Simulation summary

ωB97M-V/SMD//B3LYP-D4 gives the aqueous-phase reaction between HF and Ge(GeH3)3(OGeH3) forming GeF(GeH3)2(OGeH3) and GeH4 (undissociated solutes at 1 mol L⁻¹ in pure water, no explicit solvent molecules) (remark: checked against only a few measurements; the continuum hydrates HF too weakly) a change in Gibbs energy on reaction at 25 °C of -48.7 kJ/mol and a ΔE_elec of reaction of -35.2 kJ/mol.
LC-ωPBE-D3(BJ)/SMD//B3LYP-D4 gives the aqueous-phase reaction between Si(OH)2(CH3)(OSiH3) and H2O2 forming Si(OH)2(OCH3)(OSiH3) and H2O (undissociated solutes at 1 mol L⁻¹ in pure water, no explicit solvent molecules) (remark: checked against only a few measurements) a change in Gibbs energy on reaction at 25 °C of -326.1 kJ/mol.
r²SCAN-D4/SMD//B3LYP-D4 gives the aqueous reaction H2O + Hf(OH)(OSiH3)3 → SiH3(OH) + Hf(OH)2(OSiH3)2 (undissociated molecules at 1 mol/L in pure water, no explicit solvent) (remark: checked against only a few measurements) a change in Gibbs energy on reaction at 25 °C of 14.0 kJ/mol.
PBE0-D3(BJ)/SMD//B3LYP-D4 predicts that the aqueous-phase reaction between HF and Cd(OH)(TeH)(H2O)2 forming CdF(OH)(H2O)2 and TeH2 (undissociated solutes at 1 mol L⁻¹ in pure water, no explicit solvent molecules) (remark: checked against only a few measurements; the continuum hydrates HF too weakly) has a change in Gibbs energy on reaction at 25 °C of 66.8 kJ/mol.
PBE0-D3(BJ)/SMD//B3LYP-D4 predicts that the aqueous-phase reaction between HF and Cd(OH)(SeH)(H2O)2 forming CdF(OH)(H2O)2 and SeH2 (undissociated solutes at 1 mol L⁻¹ in pure water, no explicit solvent molecules) (remark: checked against only a few measurements; the continuum hydrates HF too weakly) has a change in Gibbs energy on reaction at 25 °C of 51.3 kJ/mol.